DFT results

crystal & case & functional & remark & distance from the attacked C to the double bond's other C [Å] & r(C_attacked–O_molecule) [Å] & O(molecule)–H(transferred) distance [Å] & distance from the double bond's other C to the transferred H [Å] \\
\hline
hydrogenated amorphous carbon (a-C:H) with 36% H (modelled as C96H54) & reaction C=C + H2O → C(OH)-CH of one molecule with one C=C bond, at one 1.34 Å bond picked as typical, with the attacked C bonded to 1 H and 2 C, and the double bond's other C to 3 C at angles of 117° and 126° to the bond, with the molecule beside it, before it reacts & r2SCAN+rVV10 & the glass is a bond-switching model & 1.34 & 3.01 & 0.97 & 3.79 \\